| Compound | Case | Functional | Remark | E_TS − E(gas-phase reactant) [eV] |
|---|---|---|---|---|
| reaction IrCp(CO)2* → Ir(CO)2* + (Cp)* on Ir(211) precovered with 5.5 H per nm² | in-plane cell area 1.82 nm² | RPBE//rev-vdW-DF2 | the saddle is mainly another motion than the bond's breaking | -1.08 |
| the reaction chd* → cyclo[CH2CHCHCHCHCH]* + H* on Mo(110) precovered with 1.7 C6H6 per nm² | 1.75 nm² cell, chd: 1,3-cyclohexadiene | RPBE//rev-vdW-DF2 | any barrier to entering the layer is left out | -0.28 |
| reaction Ru(C2H5)Cp(CO)2* → Ru(CH3CH)Cp(CO)2* + H* on Ru(0001) precovered with 10.1 O per nm² | in-plane cell area 1.59 nm² | optB88-vdW//rev-vdW-DF2 | the same calculation in rev-vdW-DF2 missed its lab check on clean surfaces' barriers; the barrier may be too high, as the path starts above the reactants' lowest state; any barrier to entering the layer is left out | 0.15 |